DFT results

Crystal; Symmetry; Method; Result
PdCrSe4; C2/m, No. 12; r2SCAN+rVV10; "Pd 4d partial density of states at the Fermi level per eV per Pd atom 0.12; Cr 3d partial density of states at the Fermi level per eV per Cr atom 0.32; Se 4p partial density of states at the Fermi level per eV per Se atom 0.46"
SrLa2SbN; P4/mmm, No. 123; r2SCAN+rVV10; "Sr 4d partial density of states at the Fermi level per eV per Sr atom 0.52; La 5d partial density of states at the Fermi level per eV per La atom 1.00; La 4f partial density of states at the Fermi level per eV per La atom 0.13; Sb 5s partial density of states at the Fermi level per eV per Sb atom 0.012; Sb 5p partial density of states at the Fermi level per eV per Sb atom 0.10; N 2p partial density of states at the Fermi level per eV per N atom 0.050"
Mo2Ni3Pt3; Immm, No. 71; DFT-r2SCAN; "Mo 4d partial density of states at the Fermi level per eV per Mo atom 0.76; Ni 3d partial density of states at the Fermi level per eV per Ni atom 0.92; Pt 5d partial density of states at the Fermi level per eV per Pt atom 0.53"
TbAl2Ge2; P-3m1; DFT-r2SCAN; "Tb 5d partial density of states at the Fermi level per eV per Tb atom 0.65; Al 3p partial density of states at the Fermi level per eV per Al atom 0.12; Ge 4s partial density of states at the Fermi level per eV per Ge atom 0.036; Ge 4p partial density of states at the Fermi level per eV per Ge atom 0.10"